Simulation summary

amorphous HfO₂ with 6.7 OH per 100 Å² of surface, reaction GaCl3 → GaCl2* + Cl* at a full inhibitor layer of aniline (bound by aniline + OH* → C6H6N* + H2O; 4.2 per nm²), less one molecule per cell,, 1.19 nm² surface unit cell; optB88-vdW//r2SCAN+rVV10 (remark: not checked against measurements; one patch of a glass that a learned potential made); transition-state energy (relative to the separated reactants): -0.69 eV; activation barrier (from the adsorbed state): 0.50 eV; shift of the transition-state energy by the inhibitor (inhibited less uninhibited surface, each at its best site): 0.84 eV
bare Ru(10-10), reaction Ru(EtCp)2 → C14H17Ru* + H* (by C-H scission; Ru(EtCp)2 = bis(ethylcyclopentadienyl)ruthenium) at a full inhibitor layer of aniline (bound by aniline → C6H6N* + ½ H2; 3.3 per nm²), less one molecule per cell,, 0.92 nm² cell; r2SCAN+rVV10 (remark: not checked against measurements; r2SCAN+rVV10's magnetism here may be an artefact); transition-state energy (relative to the separated reactants): -0.95 eV; shift of the transition-state energy by the inhibitor (inhibited less uninhibited surface, each at its best site): 2.55 eV; reaction energy (from the separated reactants to the adsorbed products): -1.54 eV